reaction Ru(Me-amd)2(CO)2* → Ru(Me-amd)2(CO)* + CO* on Ru(0001), Me-amd: N,N'-dimethylacetamidinate
functional: harmonic transition-state theory on RPBE//rev-vdW-DF2
remark: the barrier may be far too high, as the path may not begin at the reactant's lowest pose
base-10 logarithm of the forward reaction rate constant in s⁻¹ at 200 °C: 9.1
base-10 logarithm of the forward reaction rate constant in s⁻¹ at 300 °C: 9.7
base-10 logarithm of the forward reaction rate constant in s⁻¹ at 400 °C: 10.1
common logarithm of the rate constant of the back reaction in s⁻¹ per site, at 300 °C and unit coverages: 6.9
base-10 logarithm of the reactive sticking coefficient at 300 °C: -8.3

Ni (2 2 1) surface (Fm3̄m, cubic), unreconstructed, vicinal to (111)
functional: r2SCAN+rVV10 on rescaled PBEsol geometries
remark: not checked against measurements
specific surface energy: 2.7 J/m^2
lab value: Ni (Fm-3m): mean surface energy 1.86 J/m²

Ga vacancy with added 3 H near the interface of pseudomorphic Al0.25Ga0.75N on GaN(0001), 4.2 Å into the Al0.25Ga0.75N from interface 1, the Ga face, (0001), of GaN against Al0.25Ga0.75N
functional: r2SCAN
remark: one site in one model; the defect moves or rebonds away from this site; not checked against measurements
binding energy vs. 3 free H atoms (bound if > 0), Fermi energy at the valence-band maximum of GaN: 13.70 eV

Si₀.₅Ge₀.₅(100) p(2×2) buckled-dimer surface with 6.5 Cl atoms nm⁻² adsorbed on the initially clean surface, removal of one surface atom as GeCl4(g), 1.23 nm² cell
functional: r2SCAN+rVV10
remark: not checked against measurements; an upper bound; one random arrangement of the alloy
removal energy of the most easily removed site found, with surface species providing any ligands: 7.02 eV

rutile GeO₂ (P4₂/mnm, tetragonal), Mn interstitial defect (Mnᵢ)
functional: HSE06
closest manganese–oxygen distance, charge state +4: 1.79 Å
closest manganese–oxygen distance, charge state +3: 1.79 Å
closest manganese–oxygen distance, charge state +2: 1.91 Å
closest manganese–oxygen distance, charge state +1: 1.86 Å

O-site N in amorphous Ga-Zn mixed oxide ([Ga]:[Zn] = 2:1), mean over sites
functional: r2SCAN
remark: a learned potential made the glass; not checked against measurements, and a related check on crystals missed; the RPA puts such levels lower in energy
Ec − ε(+/−): 1.19 eV

an extra La atom in amorphous MgAl2O4, charge +3, Fermi level at mid-gap, mean over cells' lowest sites
functional: HSE06 on r2SCAN geometries
remark: not checked against measurements; a learned potential made the glass
incorporation energy relative to an isolated La atom: -7.80 eV

Si(100)-(2×1):F with one F per dimer atom, etch step (*Si)2(*SiF)Si• + SF4(g) → (*Si)2(*SiF)SiF + SF3(g) (the dangling bond taking F from SF4), 1.18 nm² cell
functional: HSE06-D3(BJ)//r2SCAN+rVV10 with a CCSD(T) cluster correction
remark: not checked against measurements
adsorption energy ΔE_ads of the unreacted species (more negative = more strongly bound): -0.05 eV
adsorbed product complex energy with respect to the isolated reactants: -1.73 eV